Simulation summary

Task: estimate the r²SCAN+rVV10 result for polar orthorhombic (Pca21) ZrO2 with Ce on 6.25% of the cation sites (Zr30Ce2O64 SQS supercell, one configuration, matched to the polar phase's (001) plane at +2% biaxial strain, own lowest-energy orientation).
Answer: average Bader charge of Ce 2.42 e, average Bader charge of Zr 2.69 e and average Bader charge of O -1.34 e